First-principles data

1. Cs2LuF5 [Amm2, orthorhombic]: r2SCAN meta-GGA E_form -3.6 eV atom⁻¹
2. magnesium phosphide [P-3m1, trigonal]: r2SCAN meta-GGA computed Kane energy at the minimum direct band gap 4.23 eV
3. Na2UF6 [P321, trigonal]: r²SCAN+U theoretical density 5.79 g/cm3 [measured: density = 5.74 g/cm³ (β2, hexagonal, X-ray diffraction)]
4. Ac2BeSnO6 [R-3]: r2SCAN meta-GGA high-frequency dielectric constant ε∞ (r2SCAN) 4.47